Simulation summary

Ag3InGeO5 (Amm2)
functional: r2SCAN meta-GGA
formation energy from the elements: -1.06 eV atom⁻¹

(321)-oriented F6 Na1 Sb1 surface (Ia$\bar{3}$)
functional: r2SCAN meta-GGA
surface energy σ: 0.21 J/m2

Al2 Fe3 (I4)
functional: DFT (PBEsol)
G: 69 GPa
modulus of elasticity: 177 GPa

GaC3 (R-3m)
functional: r2SCAN meta-GGA
net magnetic moment μ: 0.00 Bohr magnetons per atom

H6 K2 Mn1 Na1 (Fm$\bar{3}$m)
functional: r2SCAN meta-GGA
formation energy from the elements: -0.23 eV atom⁻¹

La3 O13 Pa1 Th3 (R3)
functional: r2SCAN, at 300 K with vibrations
phonon-corrected volume V at 300 K from the r2SCAN meta-GGA: 15.77 A^3/atom

Fe1 O4 Sb1 (I4$_{1}$md)
functional: r2SCAN+U
formation energy from the elements: -1.69 eV atom⁻¹

Mo2 O8 Tc1 (C2/m)
functional: r2SCAN+U
largest atomic magnetic moment: 1.49 Bohr magnetons
magnetic polarization J: 0.00 T
min(E$_{non}$-FM) − E$_{FM}$: -96 meV per magnetic atom

Ba1 Cl6 Ni2 (P$\bar{1}$)
functional: r2SCAN+U
formation energy from the elements: -1.65 eV atom⁻¹

Ag1 F24 Hg6 In1 O4 Si4 (P1)
functional: r2SCAN meta-GGA
volume: 12.1 A^3/atom

Sn2 Ti1 W1 (P4/n)
functional: r2SCAN meta-GGA
net magnetic moment μ: 0.00 Bohr magnetons per atom

Er1 Mn1 O3 (Pnma)
functional: HSE06 hybrid DFT
remark: 4f moments left out
largest atomic magnetic moment: 3.27 Bohr magnetons
magnetic polarization J: 0.00 T
min(E$_{non}$-FM) − E$_{FM}$: -4 meV per magnetic atom